Within GGA-PBEsol, Cd₂Zn₃S₄Se [R3m, No. 160] (P = 0.5 GPa) is found to have a me* of 0.13 m_e.